{"formula": "ferroelectric Pca2_1 Hf0.5Zr0.5O2(001) film sandwiched between W(110) electrodes under short-circuit conditions", "case": "8 cation planes thick, ordered alloy, at -2% biaxial strain, bcc W strained to fit the film, abrupt single-domain model, polarization counted from cubic fluorite, at the interface that the polarization points away from", "xc": "r2SCAN+rVV10", "remark": "not checked against measurements", "number of contacts from film O to electrode W, normalized by interface area [per nm²]": 19.7, "minimum O(film)–W(electrode) interatomic distance d_min [angstrom]": 2.06, "mean interfacial bond length between film O and electrode W [angstrom]": 2.17, "number of contacts from film Zr to electrode W, normalized by interface area [per nm²]": 14.5, "minimum Zr(film)–W(electrode) interatomic distance d_min [angstrom]": 2.95, "mean interfacial bond length between film Zr and electrode W [angstrom]": 3.43}
{"formula": "shorted FeCAP made of (111)-oriented Pca21 HfO2 and (0001)-oriented, tungsten-terminated WN electrodes", "case": "6 cation planes thick, NiAs-type WN strained to fit the film, abrupt single-domain model, polarization counted from cubic fluorite, at the interface that the polarization points toward", "xc": "r2SCAN+rVV10", "remark": "not checked against measurements; the electrode is strained by up to 5.0%", "number of contacts from film O to electrode W, normalized by interface area [per nm²]": 11.1, "minimum O(film)–W(electrode) interatomic distance d_min [angstrom]": 2.04, "mean interfacial bond length between film O and electrode W [angstrom]": 2.18, "number of contacts from film Hf to electrode W, normalized by interface area [per nm²]": 33.4, "minimum Hf(film)–W(electrode) interatomic distance d_min [angstrom]": 2.89, "mean interfacial bond length between film Hf and electrode W [angstrom]": 3.36}
{"formula": "a shorted capacitor of polar (Pca21) ZrO2 (001) between N-ended WN(0001) electrodes", "case": "8 cation planes thick, NiAs-type WN strained to fit the film, abrupt single-domain model, polarization counted from cubic fluorite, at the interface that the polarization points away from", "xc": "r2SCAN+rVV10", "remark": "not checked against measurements; the electrode is strained by up to 6.8%; an electrode reconstructed", "number of contacts from film O to electrode W, normalized by interface area [per nm²]": 7.5, "minimum O(film)–W(electrode) interatomic distance d_min [angstrom]": 2.00, "mean interfacial bond length between film O and electrode W [angstrom]": 2.00, "number of contacts from film Zr to electrode W, normalized by interface area [per nm²]": 11.3, "minimum Zr(film)–W(electrode) interatomic distance d_min [angstrom]": 3.22, "mean interfacial bond length between film Zr and electrode W [angstrom]": 3.69}
{"formula": "ferroelectric Pca2_1 HfO2(001) film sandwiched between W(110) electrodes under short-circuit conditions", "case": "8 cation planes thick, bcc W strained to fit the film, abrupt single-domain model, polarization counted from cubic fluorite, at the interface that the polarization points away from", "xc": "r2SCAN+rVV10", "remark": "not checked against measurements", "number of contacts from film O to electrode W, normalized by interface area [per nm²]": 19.1, "minimum O(film)–W(electrode) interatomic distance d_min [angstrom]": 2.06, "mean interfacial bond length between film O and electrode W [angstrom]": 2.18, "number of contacts from film Hf to electrode W, normalized by interface area [per nm²]": 28.0, "minimum Hf(film)–W(electrode) interatomic distance d_min [angstrom]": 2.92, "mean interfacial bond length between film Hf and electrode W [angstrom]": 3.43}
{"formula": "short-circuited capacitor of (001)-oriented monoclinic ZrO2 (space group P21/c) with (110)-oriented tungsten electrodes", "case": "8 cation planes thick, clamped to the polar phase's lattice, twofold axis a along the polar phase's long axis, bcc W strained to fit the film, abrupt single-domain model, at the narrower of its two interfaces", "xc": "r2SCAN+rVV10", "remark": "not checked against measurements; the film reconstructed here", "number of contacts from film O to electrode W, normalized by interface area [per nm²]": 15.0, "minimum O(film)–W(electrode) interatomic distance d_min [angstrom]": 2.02, "mean interfacial bond length between film O and electrode W [angstrom]": 2.18, "number of contacts from film Zr to electrode W, normalized by interface area [per nm²]": 32.5, "minimum Zr(film)–W(electrode) interatomic distance d_min [angstrom]": 2.74, "mean interfacial bond length between film Zr and electrode W [angstrom]": 3.39}